Calculated properties

With r2SCAN, we obtain for a Ga atom (bonded to 5 O; 2.61 Å from the defect) at interstitial H (charge +1; as a hydroxyl; nearest metals Zn at 2.4 Å, Ga at 2.6 Å, Ga at 2.6 Å, In at 3.1 Å and Zn at 3.2 Å) in low-density a-InGaZnO4 model with ρ = 5.53 g·cm⁻³ (remark: not checked against measurements; a learned potential made the glass; without the cell's charged background, about 0.2 eV higher per unit of positive charge; with the core hole its sign may differ) an initial-state contribution to the Ga 1s binding energy shift from the average over Ga atoms in the defect-free film of 0.15 eV and a change in the atom's initial-state Ga 1s binding energy on introducing the defect of 0.34 eV.
Calculations on a Ga atom (bonded to 5 O; 2.85 Å from the defect) at an O vacancy holding one H (charge -1; as H on metal; the missing O was bonded to 3 Ga and 1 Zn; nearest metals Ga at 2.0 Å, Ga at 2.2 Å, Ga at 2.4 Å, Zn at 2.4 Å and Ga at 3.0 Å) in amorphous In-Ga-Zn-O (In:Ga:Zn = 1:3:2) with r2SCAN (remark: not checked against measurements; a learned potential made the glass; it may ionize in a larger cell; metals trap two of the electrons, and in HSE06 such forms are almost never as stable as charge +1; includes a lasting rearrangement of the glass; without the cell's charged background, about 0.2 eV higher per unit of positive charge; with the core hole its sign may differ) yield an initial-state contribution to the Ga 1s binding energy shift from the average over Ga atoms in the defect-free film of -0.12 eV and a change in the atom's initial-state Ga 1s binding energy on introducing the defect of -0.22 eV.
Calculations on a Ga atom (bonded to 4 O; 2.82 Å from the defect) at interstitial H (charge -1; as a hydroxyl; nearest metals Zn at 2.5 Å, Ga at 2.5 Å, In at 2.7 Å, Ga at 2.8 Å and Ga at 2.8 Å) in amorphous In-Ga-Zn-O (In:Ga:Zn = 2:2:1) with r2SCAN (remark: not checked against measurements; a learned potential made the glass; metals trap two of the electrons, and in HSE06 such forms are almost never as stable as charge +1; without the cell's charged background, about 0.2 eV higher per unit of positive charge; with the core hole its sign may differ) yield an initial-state contribution to the Ga 1s binding energy shift from the average over Ga atoms in the defect-free film of 0.50 eV and a change in the atom's initial-state Ga 1s binding energy on introducing the defect of 0.04 eV.
Calculations on a Ga atom (bonded to 4 O; 3.62 Å from the defect) at an O vacancy holding one H (charge +1; as H on metal; the missing O was bonded to 2 In, 1 Ga and 1 Zn; nearest metals Ga at 2.0 Å, In at 2.3 Å, In at 2.5 Å, Zn at 2.5 Å and In at 3.4 Å) in amorphous In-Ga-Zn oxide (In:Ga:Zn = 5:1:3) with r2SCAN (remark: not checked against measurements; a learned potential made the glass; without the cell's charged background, about 0.2 eV higher per unit of positive charge; with the core hole its sign may differ) yield an initial-state contribution to the Ga 1s binding energy shift from the average over Ga atoms in the defect-free film of -0.07 eV and a change in the atom's initial-state Ga 1s binding energy on introducing the defect of -0.38 eV.
With r2SCAN, we obtain for a Ga atom (bonded to 4 O; 3.09 Å from the defect) at an O vacancy (charge +2; the missing O was bonded to 3 In and 1 Zn; nearest metals Zn at 2.1 Å, In at 2.2 Å, In at 2.8 Å, In at 2.9 Å and Ga at 3.1 Å) in amorphous In-Ga-Zn-O (In:Ga:Zn = 2:1:1) (remark: not checked against measurements; a learned potential made the glass; includes a lasting rearrangement of the glass; without the cell's charged background, about 0.2 eV higher per unit of positive charge; with the core hole its sign may differ) an initial-state contribution to the Ga 1s binding energy shift from the average over Ga atoms in the defect-free film of -0.20 eV and a change in the atom's initial-state Ga 1s binding energy on introducing the defect of -0.37 eV.
With r2SCAN, we obtain for a Ga atom (bonded to 5 O; 3.80 Å from the defect) at an O vacancy holding one H (charge -1; as H on metal; the missing O was bonded to 4 Ga; nearest metals Ga at 1.7 Å, Ga at 2.0 Å, Ga at 2.2 Å, Ga at 2.2 Å and Ga at 3.3 Å) in In-Ga-O in the amorphous phase (In:Ga at. ratio 1:2) (remark: not checked against measurements; a learned potential made the glass; it may ionize in a larger cell; metals trap two of the electrons, and in HSE06 such forms are almost never as stable as charge +1; without the cell's charged background, about 0.2 eV higher per unit of positive charge; with the core hole its sign may differ) an initial-state contribution to the Ga 1s binding energy shift from the average over Ga atoms in the defect-free film of 0.07 eV and a change in the atom's initial-state Ga 1s binding energy on introducing the defect of 0.09 eV.
With r2SCAN, we obtain for a Ga atom (bonded to 4 O; 3.79 Å from the defect) at an O vacancy holding two H (charge 0; as two H on metals; the missing O was bonded to 3 In; nearest metals In at 2.1 Å, In at 2.1 Å, In at 2.1 Å, Ga at 3.2 Å and Zn at 3.7 Å) in amorphous In-Ga-Zn-O (In:Ga:Zn = 1:2:1) (remark: not checked against measurements; a learned potential made the glass; with the core hole its sign may differ) an initial-state contribution to the Ga 1s binding energy shift from the average over Ga atoms in the defect-free film of -0.02 eV and a change in the atom's initial-state Ga 1s binding energy on introducing the defect of 0.00 eV.
With r2SCAN, we obtain for a Ga atom (bonded to 4 O and 1 H; to 5 O without the defect; 2.01 Å from the defect) at an O vacancy holding one H (charge +1; as H on metal; the missing O was bonded to 3 Ga; nearest metals Ga at 1.7 Å, Ga at 2.0 Å, Ga at 2.0 Å, Ga at 2.9 Å and Ga at 3.1 Å) in a-Ga2O3 (remark: not checked against measurements; a learned potential made the glass; without the cell's charged background, about 0.2 eV higher per unit of positive charge; with the core hole its sign may differ) an initial-state contribution to the Ga 1s binding energy shift from the average over Ga atoms in the defect-free film of 0.78 eV and a change in the atom's initial-state Ga 1s binding energy on introducing the defect of 0.70 eV.
With r2SCAN, we obtain for a Ga atom (bonded to 4 O; 3.48 Å from the defect) at interstitial H (charge +1; as a hydroxyl; nearest metals In at 2.7 Å, Ga at 2.7 Å, In at 2.8 Å, In at 2.8 Å and Ga at 3.2 Å) in amorphous In-Ga-Zn oxide (In:Ga:Zn = 4:2:3) (remark: not checked against measurements; a learned potential made the glass; without the cell's charged background, about 0.2 eV higher per unit of positive charge; with the core hole its sign may differ) an initial-state contribution to the Ga 1s binding energy shift from the average over Ga atoms in the defect-free film of -0.05 eV and a change in the atom's initial-state Ga 1s binding energy on introducing the defect of 0.07 eV.
Calculations on a Ga atom (bonded to 4 O; 3.64 Å from the defect) at an O vacancy holding two H (charge 0; as two H on metals; the missing O was bonded to 1 Ga and 3 Zn; nearest metals Zn at 2.0 Å, Zn at 2.1 Å, Ga at 2.6 Å, Zn at 2.8 Å and Zn at 3.3 Å) in amorphous In-Ga-Zn-O (In:Ga:Zn = 1:3:6) with r2SCAN (remark: not checked against measurements; a learned potential made the glass; with the core hole its sign may differ) yield an initial-state contribution to the Ga 1s binding energy shift from the average over Ga atoms in the defect-free film of -0.09 eV and a change in the atom's initial-state Ga 1s binding energy on introducing the defect of 0.05 eV.
Calculations on a Ga atom (with a share of the trapped electrons; neighbours O at 1.87, 1.87 and 1.96 Å; nearest metal Ga at 2.50 Å; 1.51 Å from the defect) at an O vacancy (charge 0; the missing O was bonded to 3 Ga; nearest metals Ga at 1.5 Å, Ga at 1.7 Å, Ga at 2.5 Å, In at 3.0 Å and Ga at 3.3 Å) in In-Ga-O in the amorphous phase (In:Ga at. ratio 1:1) with r2SCAN (remark: not checked against measurements; a learned potential made the glass; with the core hole its sign may differ) yield an initial-state contribution to the Ga 1s binding energy shift from the average over Ga atoms in the defect-free film of 0.03 eV and a change in the atom's initial-state Ga 1s binding energy on introducing the defect of 0.04 eV.
With r2SCAN, we obtain for a Ga atom (bonded to 4 O; 3.58 Å from the defect) at an O vacancy holding one H (charge -1; as H on metal; the missing O was bonded to 2 In and 2 Ga; nearest metals In at 2.0 Å, In at 2.3 Å, Ga at 2.3 Å, Ga at 2.3 Å and In at 2.9 Å) in amorphous In-Ga-Zn oxide (In:Ga:Zn = 3:2:1) (remark: not checked against measurements; a learned potential made the glass; it may ionize in a larger cell; metals trap two of the electrons, and in HSE06 such forms are almost never as stable as charge +1; without the cell's charged background, about 0.2 eV higher per unit of positive charge; with the core hole its sign may differ) an initial-state contribution to the Ga 1s binding energy shift from the average over Ga atoms in the defect-free film of 0.07 eV and a change in the atom's initial-state Ga 1s binding energy on introducing the defect of 0.01 eV.
With r2SCAN, we obtain for a Ga atom (bonded to 4 O; 3.85 Å from the defect) at an O vacancy (charge 0; the missing O was bonded to 1 In, 1 Ga and 2 Zn; nearest metals Zn at 1.6 Å, In at 1.9 Å, Zn at 2.3 Å, Ga at 2.5 Å and Zn at 3.2 Å) in amorphous In-Ga-Zn oxide (In:Ga:Zn = 1:1:2) (remark: not checked against measurements; a learned potential made the glass; it may ionize in a larger cell; includes a lasting rearrangement of the glass; with the core hole its sign may differ) an initial-state contribution to the Ga 1s binding energy shift from the average over Ga atoms in the defect-free film of -0.06 eV and a change in the atom's initial-state Ga 1s binding energy on introducing the defect of -0.37 eV.